First-principles data

compound	space group	case	functional	remark	result
Pt2NiAl3	I-42d	-	r²SCAN	-	reflectance at 589 nm 61.83 %; refractive index at 589 nm 2.643; extinction coefficient at 589 nm 3.798; refractive index at 193 nm 1.244; extinction coefficient at 193 nm 1.892
BaZnGe2O6	R-3	-	r²SCAN	doubtful	hole mass (harmonic mean over directions) 2.098 m_e
FeCoGa	P6_3/mmc	-	HSE	-	density of states within about 0.2 eV of the Fermi level 0.312 states/eV per atom; spin polarisation near the Fermi level -32.40 %; largest spin moment on one atom 3.064 μB
Nb5MnIr4	P4/mmm	-	HSE	-	formation energy -0.4 eV/atom
BaSi7P10	P1	-	PET-MAD-S 1.6+D3(BJ) (machine-learned potential)	-	volume 20 Å³/atom
ZrRuCoIn	F-43m	-	HSE	-	formation energy -0.4 eV/atom
NbMo2CrN4	P3m1	P3m1 order with 4% unlike pairs	SevenNet-0 (machine-learned potential)	-	volume 10 Å³/atom
ordered Y2Co2In0.5Ga0.5	C2	no spin	r²SCAN	-	density of states within about 0.2 eV of the Fermi level 0.856 states/eV per atom; energy relative to the ferromagnetic start 74.95 meV per Co atom
TiPd3Si5	Imm2	-	GGA-PBEsol	-	volume 16 Å³/atom
CsO2Cl	Cmcm	-1.5% biaxial strain in the (100) plane	mTASK	-	mean electron effective mass 1.09 m_e
HfZrTiN2	Cm	-	AM05	doubtful: it includes the strain energy of another functional's geometry	formation energy -1.6 eV/atom
MnCoLiAu6	Cm	-	r²SCAN	-	density 14.82 g/cm³; mean distance to the nearest neighbour 2.708 Å; lattice constant a 8.754 Å; lattice constant b 4.070 Å; lattice constant c 8.476 Å; β of the conventional cell 104.8 °
Sc3AlN4	P2/m	-	r²SCAN	-	volume 11 Å³/atom
Zn5HgS6	P1	on the lattice of Zn5HgSe6	GLLB-SC	-	computed band gap 2.3 eV
TaVSi2As2	P4mm	+1.2% biaxial strain in the (110) plane	r²SCAN	-	volume 15 Å³/atom
ordered SrNi2Mg1.5Zn1.5	P2/m	-	OFR2	-	volume 18 Å³/atom